Calculated properties

When TaO(AsO4) (Pnma) is calculated with r2SCAN, the static dielectric constant ε_0 is 18.2. We ran r2SCAN on FrLaO2 (P63/mmc) and found that its electronic dielectric permittivity ε_el (r2SCAN meta-GGA) is 4.05. When orthorhombic indium vanadate is calculated with r2SCAN+rVV10, the calculated E_gap is 3.57 eV. When RbBa4B3N6 (Im-3m) (gap: G0W0) is calculated with the Bethe-Salpeter equation (on r2SCAN's bands), the BSE-calculated electron–hole binding energy of the lowest-lying spin-singlet exciton is 0.523 eV and the energy difference ΔE between the lowest bright exciton and the lowest singlet state is 94 meV.